Simulation summary

crystal	space group	functional	C66 [GPa]
La₃IrAs	Cmcm	r2SCAN+rVV10	19.8